First-principles data

Formula & System & Theory & Remark & Longitudinal surface stress along the 5.18 Å edge of the surface cell (negative if compressive) [N/m] & Tension-positive surface stress at right angles to the cell's 5.18 Å side [N/m] & Shear surface stress abs(f$_{12}$) (axis 1 along the 5.18 Å lattice vector) [N/m] \\
\hline
unsupported (101) nanosheet comprising 5 cationic layers of m-HfO$_2$ (P21/c) & pristine surface & r²SCAN+rVV10 & not checked against measurements & 1.90 & 0.96 & 0.78 \\